DFT results

KScTe2 (P63/mmc)
functional: r2SCAN
average electron effective mass: 0.68 mₑ

CsRbLi2Te2 (P4mm)
functional: HSE06
average electron effective mass: 0.26 mₑ

LuYO4 (Cm)
functional: BLYP
average electron effective mass: 5.63 mₑ

La2CSe (P63/mmc)
functional: HSE06
average electron effective mass: 0.26 mₑ

Mg2CuGaSe4 (I-42m)
functional: TASK
average electron effective mass: 0.24 mₑ

Ba4PBr5 (Immm)
functional: LDA
average electron effective mass: 0.44 mₑ

CdHgZn2S4 (Cm)
functional: PBEsol
average electron effective mass: 0.11 mₑ

Sr4SbBr5 (C2/m)
functional: r2SCAN+D3(BJ)-ATM
average electron effective mass: 0.46 mₑ

PtSnSe (Pca21)
functional: r2SCAN
average electron effective mass: 0.16 mₑ

Mg2GeTe4 (I-42m)
functional: PBEsol
average electron effective mass: 0.56 mₑ

BaYAgS2Te (Cmcm)
functional: r2SCAN+D3(BJ)-ATM
average electron effective mass: 0.82 mₑ

I8Br3Cl (P1)
functional: r2SCAN+D3(BJ)
average electron effective mass: 0.80 mₑ

BaCaSbF (P4/nmm)
functional: r2SCAN+SOC
average electron effective mass: 0.74 mₑ

Rb2SnHg2Te4 (C2/m)
functional: r2SCAN
average electron effective mass: 0.30 mₑ

ScCu2AlO4 (P-3m1)
functional: r2SCAN+D3(BJ)-ATM
average electron effective mass: 0.64 mₑ

BiTeF (P63mc)
functional: LDA
remark: doubtful
average electron effective mass: 0.27 mₑ

MgGa2Se4 (P-42m)
functional: HSE06
average electron effective mass: 0.18 mₑ

MgGeSe2 (P-3m1)
functional: vdW-DF-cx
average electron effective mass: 0.15 mₑ

CuAlGaS3Br (Cm)
functional: PBEsol
average electron effective mass: 0.21 mₑ

LiYTe2 (P3m1)
functional: WC
average electron effective mass: 0.62 mₑ

Au4Zr2Se3S3 (Cm)
functional: HSE06
remark: doubtful
average electron effective mass: 0.94 mₑ

InGa4Al3Sb8 (R3m)
functional: r2SCAN
average electron effective mass: 0.04 mₑ

Pb2Cl5F (I4mm)
functional: r2SCAN
average electron effective mass: 0.39 mₑ

Cs2PbBr2ClI (I4mm)
functional: r2SCAN
average electron effective mass: 0.29 mₑ

Cd2HgZnS4 (P-4m2)
functional: PBEsol
average electron effective mass: 0.09 mₑ

SrCaLi2P2 (P-3m1)
functional: PBEsol
average electron effective mass: 0.46 mₑ

YLiO2 (R-3m)
functional: WC
average electron effective mass: 0.49 mₑ

RbLiCdTe2 (I-4m2)
functional: LDA
average electron effective mass: 0.14 mₑ

Pb3SnS2Se2 (R-3m)
functional: TASK
remark: doubtful
average electron effective mass: 0.19 mₑ

HgSbOSe (C2)
functional: r2SCAN
average electron effective mass: 0.61 mₑ

Cd2MnCl6 (P-31m)
functional: optPBE-vdW
average electron effective mass: 0.62 mₑ

Cd2HgZnS3Se (Pm)
functional: LDA
average electron effective mass: 0.07 mₑ